First-principles data

IrTe2 in C2/m, (010) surface, 8.0 Å film by GGA-PBEsol -> DOS within ~0.2 eV of EF 0.477 states/eV per atom
RhPb2(101) slab in No. 140, 4.4 Å thick film by GGA-PBEsol -> DOS within ~0.2 eV of EF 0.809 states/eV per atom